When BaY₂O₂ [I4/mmm] is calculated with r2SCAN+rVV10, the G is 19 GPa and the E is 48 GPa.
We ran r2SCAN on NbCo₄Sb₂Te₂ [P4₂/m] and found that its G is 31 GPa and its E is 82 GPa.
We ran r2SCAN on Mn₄ScN₅ [R3̄m] and found that its G is 109 GPa and its E is 276 GPa.
We ran r2SCAN on Pd₃Te₂ [I4₁32] and found that its G is 25 GPa and its E is 69 GPa.
When Co₂₁Cu₆Al₂₃Si₄ [P4̄3m] is calculated with r2SCAN, the G is 97 GPa and the E is 242 GPa.
When silver orthovanadate [C2/c] is calculated with r2SCAN, the G is 13 GPa and the E is 37 GPa.
We ran LDA on Ta₃Be₂Si [Cmcm] and found that its G is 148 GPa and its E is 363 GPa.
When Tl₄RhNb₃O₁₄ [R3̄m] is calculated with r2SCAN, the G is 73 GPa and the E is 189 GPa.